{"compound": "the reaction Hf(MeCp)2(NH)* → Hf(MeCp)(NH)* + (MeCp)* on Hf/N-terminated HfN(100)", "method": "rev-vdW-DF2", "Hf-C distance in the transition state (breaking bond) [Å]": 3.11, "magnitude of the transition state's imaginary frequency (rigid slab) [cm-1]": 73, "net Bader charge on the adsorbate in the transition state [e]": -0.97, "zero-point correction to the forward barrier [eV]": 0.03}